Within r²SCAN, the (010) Cd2SeTe surface in Cm (thickness t = 8.9 Å) is found to have a theoretical minimum direct band gap of 1.886 eV.

Within HSE06, a nanosheet of MnSnS4 in P2/m (1 layer thick) is found to have an E_vac − E_VBM of 6.8 eV.